{"compound": "Sr2ZnBiSb", "space_group": "Cmc21", "method": "r2SCAN+rVV10 and r2SCAN", "ν of the strongest IR band [cm^-1]": 133, "intensity of the strongest IR band [km/mol]": 214, "total infrared intensity [km/mol]": 909, "largest ω_LO among the polar modes [cm^-1]": 174}